| formula | system | functional | remark | adsorption-induced change in cell dipole moment, positive with the positive end outward [e Å] | ΔE_ZPE of adsorption [eV] | entropy change on adsorption (harmonic approximation, 250 °C, 1 bar) [J/(mol K)] |
|---|---|---|---|---|---|---|
| amorphous Si₃N₄ with 4.3×10¹⁴ cm⁻² NH₂ and 4.3×10¹⁴ cm⁻² NH | p-toluidine adsorbed, surface cell area 1.16 nm² | r2SCAN+rVV10 | one patch of a glass that a learned potential made; the slab has a lower form | -0.26 | 0.07 | -188 |
| SiOCH, modeled as methylated amorphous SiO₂ with 2.8 Si-CH₃ and 1.4 OH per nm² | butyl(dimethylamino)dimethylsilane adsorbed, surface cell area 1.45 nm² | r2SCAN+rVV10 | one patch of a glass that a learned potential made; the slab may have a lower form | 0.40 | 0.05 | -213 |